{"formula": "zinc blende SiGe", "case": "mercury atom occupying a silicon lattice site, an ordered alloy, charge -1, spin 1/2, about Cs symmetry, nucleus: Ge with 4 Si at 2.40 to 2.41 Å, 3.82 Å from the atom with the most spin, mean of 2 alike", "xc": "DD-PBE0 on HSE06 geometries", "remark": "sensitive to the k-mesh; the isotropic part lacks core polarization", "isotropic ⁷³Ge hyperfine coupling a [MHz]": -7.49, "axial ⁷³Ge hyperfine coupling b (A∥ = a + 2b) [MHz]": -2.00}
{"formula": "rutile GeO2", "sg": "P42/mnm", "case": "Tc on Ge's site, charge +2, spin 1/2, about D2h symmetry, nucleus: Ge with 6 O at 1.84 to 1.92 Å, 2.96 Å from the atom with the most spin, mean of 2 alike", "xc": "r2SCAN on HSE06 geometries", "remark": "the isotropic part lacks core polarization", "isotropic ⁷³Ge hyperfine coupling a [MHz]": -39.4, "axial ⁷³Ge hyperfine coupling b (A∥ = a + 2b) [MHz]": -1.30}
{"formula": "diamond-cubic germanium", "sg": "Fd3̄m, cubic", "case": "defect pair of carbon on a lattice site and bismuth on a lattice site, at the measured lattice, charge 0, spin 1/2, about C3v symmetry, nucleus: Ge with 4 Ge at 2.45 Å, 8.37 Å from the atom with the most spin, mean of 3 alike", "xc": "HSE06 hybrid DFT", "remark": "the isotropic part lacks core polarization", "isotropic ⁷³Ge hyperfine coupling a [MHz]": -11.1, "axial ⁷³Ge hyperfine coupling b (A∥ = a + 2b) [MHz]": -0.64}